DFT results

r2SCAN meta-GGA gives a (11-20)-oriented film of SrIn2SnO6 (about 11 Å thick (on the ordered crystal's own axes)) a conduction band minimum below the vacuum level of 4.38 eV.
r2SCAN meta-GGA gives WIrNi4 (F-43m) a unit-cell parameter a of 6.539 Å, a density of 14.51 g/cm³, a mean nearest-neighbour distance of 2.445 Å and an average distance from Ir to its 16 nearest neighbors of 2.741 Å.
r2SCAN meta-GGA predicts that a neutral V_{Al} center in Ti7Al6 (No. 166) (52-atom cell) has a mean radial shift ⟨Δr⟩ of the defect's first neighbours (negative if inward) of -0.112 Å and a largest displacement magnitude among host-lattice atoms of 1.480 Å.
DD-RSH-CAM predicts that a neutral O vacancy (next to 4 Sc) in Sc3AuO6 (P-1) (30-atom cell) has a calculated widest band gap in the vicinity of the Fermi level of 3.541 eV and a calculated energy gap between occupied and unoccupied states of 3.541 eV.
optB88-vdW gives Si8GeCSn6 (Cm) (remark: doubtful: it includes the strain energy of another functional's geometry) an energy relative to the composition-weighted average of Si4GeSn3 and Si4CSn3 in their P3m1 forms of -3.614 meV atom⁻¹.
DFT-LDA gives a Cu_{Co} center in Mn2FeCoN4 (No. 82) (1 in 4) (remark: doubtful: it includes the strain energy of another functional's geometry) a substitution energy of 1.05 eV.
r2SCAN meta-GGA predicts that the (11-20) facet of O3-sodium cobalt oxide (5.8 Å film) (remark: doubtful: the run may have ended in a false, metastable or unconverged electronic or spin state) has a conduction band minimum below the vacuum level of 4.41 eV.
SG4 predicts that a (101)-oriented film of Th2Ge (about 12 Å thick, with Zn for the outermost Ge) has an E_vac − E_F of 3.08 eV.
GGA-PBEsol predicts that a neutral V_{Co} center in TiCo2Cu (No. 123) (32-atom cell, from the pure elements) has a ΔE_f of 1.58 eV.
HSE06 hybrid DFT predicts that CoRh4PtNi2 (No. 8) (remark: doubtful: it includes the strain energy of another functional's geometry) has an energy relative to the composition-weighted average of Co5PtNi2 and Rh5PtNi2 in their Cm forms of -40.00 meV atom⁻¹.
r2SCAN meta-GGA gives the (010) facet of HfNiP (No. 62) (3.7 Å film) a mean nearest-neighbour distance of 2.348 Å, a film thickness measured between the outermost atomic centers of 2.150 Å and a smallest interatomic separation of 2.239 Å.
r2SCAN meta-GGA gives the (100) facet of YScAs (No. 129) (4.1 Å film) an E_surf of 1.19 J/m2.
HSEsol predicts that the (10-11) facet of Pd2Ni2Zn3 (No. 166) (3.5 Å film) has an E_vac − E_F of 4.25 eV.
HSE06 hybrid DFT predicts that the (010) facet of Au2GaSn2 (No. 36) (13.0 Å film) has an E_vac − E_F of 4.22 eV.
vdW-DF2 predicts that AgZnCdGaTe4 (No. 6) has a Debye characteristic temperature from elastic data of 149.1 K.
GAM gives Ca3Au2Zn2Sb4 (No. 164) a density of electronic states g(E) within roughly 0.4 eV on either side of the Fermi level of 0.167 states/eV per atom.
PET-OMat-S (machine-learned potential) gives the (001) facet of Co2Ni (No. 141) (10.3 Å film) an E_surf of 2.46 J/m2.
GGA-PBEsol predicts that the (11-20) surface of YNiAl4Ge2 (R-3m) (6.1 Å film) has a density of electronic states g(E) within roughly 0.2 eV on either side of the Fermi level of 0.431 states/eV per atom.
GGA-PBEsol predicts that a neutral Vac_{Mg} center (8-fold site) in Mg3VRh4 (No. 123) (32-atom cell, from the pure elements) has a ΔE_f of 3.40 eV.
SCAN+rVV10 gives Ca3MgLa2Pt4 (No. 21) a density of electronic states g(E) within roughly 0.4 eV on either side of the Fermi level of 0.545 states/eV per atom and an energy relative to the composition-weighted average of Mg2LaPt2 and Ca2LaPt2 in their I4/mmm forms of 10.20 meV atom⁻¹.
HSE06 hybrid DFT gives the (100) facet of iron(II) sulphate (No. 31) (5.9 Å film) (remark: not the ground state) a magnetic moment of 0.67 Bohr magnetons per atom.
GGA-PBEsol gives the (110) facet of Ta3V (No. 225) (6.8 Å film) an E_vac − E_F of 4.87 eV.
GGA-PBEsol gives Pb substituting for Ge in chalcopyrite ZnGeAs2 (I-42d) (1 in 10) a substitution energy of 0.73 eV.
r2SCAN meta-GGA predicts that substitutional vanadium on the W site in tungsten diarsenide (No. 12) (1 in 12) has a density of electronic states g(E) within roughly 0.4 eV on either side of the Fermi level of 0.400 states/eV per atom.
r2SCAN meta-GGA gives a Si_{Au} center in NbAu2 (No. 191) (1 in 18) a density of electronic states g(E) within roughly 0.4 eV on either side of the Fermi level of 0.526 states/eV per atom.
HSE06 hybrid DFT gives ordered Sn0.3Ge0.3Si0.4 (No. 44) a calculated E_gap of 0.48 eV.
HSE12s gives TiNb4Ge3 (No. 140) a density of electronic states g(E) within roughly 0.4 eV on either side of the Fermi level of 0.492 states/eV per atom.
rev-vdW-DF2 gives Zn substituting for Ag in AgCu3 (P4/mmm) (12.5% Zn) a density of electronic states g(E) within roughly 0.4 eV on either side of the Fermi level of 0.274 states/eV per atom.
r2SCAN meta-GGA gives the (110) surface of Zr2Co3Si4 (Cmce) (7.2 Å film) an E_surf of 2.32 J/m2.
r2SCAN meta-GGA gives orthorhombic CsPbBr3 (Pnma) a formation energy of -1.62 eV per atom.
GGA-PBEsol predicts that the (110) surface of Fe5PtPd3Ni (P4mm) (7.5 Å film) has a calculated E_gap of 0.00 eV.
r²SCAN+SOC gives Zr3RuZn2 (No. 123) a density of electronic states g(E) within roughly 0.4 eV on either side of the Fermi level of 0.477 states/eV per atom.